First-principles data

Within optB88-vdW, W substituting for Mo (site 2 of 2) in NbMo3Se8 (space group Imm2) (1 in 6) (remark: doubtful: it includes the strain energy of another functional's geometry) is found to have an energy of substitution of 0.3 eV.
Within MACE-MPA-0 (machine-learned potential), aluminum incorporated on the silicon sublattice (Al_Si) in PbSiC₂ (space group P4̄m2) (sublattice concentration 1/8) is found to have an energy of substitution of 0.8 eV.
Strontium incorporated on the yttrium sublattice (Sr_Y) in YCuZnP₂ (space group P3m1) (sublattice concentration 1/6) was studied in PBEsol, where its energy of substitution equals 1.2 eV.
Zinc incorporated on the aluminum sublattice (Zn_Al) in NaAlSi (space group P4/nmm) (+0.75% biaxial strain in the (001) plane, 1/8 doping) was studied in PBEsol, where its energy of substitution equals 0.3 eV.
Within MACE-MPA-0+D3(BJ) (machine-learned potential), Br substituting for Se (site 1 of 2) in gamma-GaSe (space group R3m) (under +2% of biaxial strain in the (0001) plane, 1 in 14) is found to have an energy of substitution of -0.1 eV.
Within r²SCAN, Y substituting for La in L12 LaSn3 (space group Pm-3m) (1 in 8) is found to have an energy of substitution of 0.6 eV.
Antimony incorporated on the molybdenum sublattice (Sb_Mo) in ordered W₀.₅Mo₀.₅Se₂ (space group P6̄m2) (+2.4% biaxial strain in the (0001) plane, 1/4 doping) was studied in LDA (remark: doubtful: it includes the strain energy of another functional's geometry), where its energy of substitution equals 4.3 eV.
Selenium incorporated on the phosphorus sublattice (Se_P) in zinc-blende AlP (sublattice concentration 1/27) was studied in PBE, where its energy of substitution equals 0.5 eV.